Calculated properties

Compound  System  Method  Remark  net Ru gain per ALD cycle at a substrate temperature of 200 °C [atoms/nm²]
Ru thermal ALD process RuCp2/HCOOH on Ru(101̄5)  doses: 10 Pa for 2 s then 100 Pa for 10 s, with 5 s purges  a mean-field microkinetic model on rev-vdW-DF2 (worse than guessing on published processes)  this model missed its lab check; every site acts as a step edge in the model; the precursor already loosens a ligand as it lands; the model has no sink for the precursor's carbon, so any that stays limits growth; no growth of Ru; that may be false, as this functional puts deposition too far uphill; not yet steady  0.0066